Computed values

When ZrMg6Sc5 (Cmmm, orthorhombic) is calculated with r2SCAN, the V/N is 23.0 Å3/atom.
When ZrSc2B6 (P6/mmm, hexagonal) is calculated with r2SCAN, the V/N is 10.1 Å3/atom.
When Ba6SbS2Br3 (C2/m) is calculated with r²SCAN+rVV10, the V/N is 36.1 Å3/atom.
We ran r2SCAN on RuScP (Pnma, orthorhombic) and found that its V/N is 15.0 Å3/atom.
When Rb3NiPu2O9 (P-3m1) is calculated with r²SCAN+U, the V/N is 14.5 Å3/atom.
We ran r2SCAN on IrVGe (P-6m2, hexagonal) and found that its V/N is 14.4 Å3/atom.
We ran r²SCAN+U on PuFeAcO6 (P312, trigonal) and found that its V/N is 15.1 Å3/atom.
We ran r2SCAN on In3CuNa4O8 (C2/m, monoclinic) and found that its V/N is 12.1 Å3/atom.
When Np2CaRb3O9 (P3m1, trigonal) is calculated with r²SCAN+U, the V/N is 16.1 Å3/atom.
When Pt4Y3Si6 (P2_1/m, monoclinic) is calculated with r2SCAN, the V/N is 17.6 Å3/atom.
When AgCO2N3 (Pbcm, orthorhombic) is calculated with r2SCAN, the V/N is 13.8 Å3/atom.
When AuV6 (R-3, rhombohedral) is calculated with r2SCAN, the V/N is 13.8 Å3/atom.
When K3H2At3 (P-1, triclinic) is calculated with r²SCAN+rVV10, the V/N is 38.9 Å3/atom.
We ran r²SCAN+rVV10 on CsRbMoSeS2 (C2/m) and found that its V/N is 33.1 Å3/atom.
We ran r²SCAN+rVV10 on C13H13Cl2CuN3OS (P-1, triclinic) and found that its V/N is 10.4 Å3/atom.
We ran r²SCAN+rVV10 on Cu2NaTeCl8 (P-1, triclinic) and found that its V/N is 24.4 Å3/atom.